Computed values

yttrium indium hafnium telluride (Y₃In₃HfTe₈) (R-3m) by r2SCAN+rVV10 → mean Bader basin volume (Y) 16.5 Å³, mean Bader basin volume (In) 29.0 Å³, mean Bader basin volume (Hf) 15.5 Å³, mean Bader basin volume (Te) 43.9 Å³